When B1 lanthanum monotelluride is calculated with DFT-r2SCAN, the elastic constant C12 is 14.8 GPa and the elastic constant C13 is 14.8 GPa.